Simulation summary

| compound | symmetry | case | theory | remark | surface energy γ [J/m²] |
|---|---|---|---|---|---|
| PdRhLaSbAs | P4/nmm | (100)-oriented surface, slab thickness = 8.9 Å | r²SCAN+SOC | doubtful: it includes the strain energy of another functional's geometry | 1.05 |
| ordered W0.5Mo0.5Al | P4mm | (110)-oriented surface, slab thickness = 6.8 Å | mBEEF | doubtful: it includes the strain energy of another functional's geometry | 2.00 |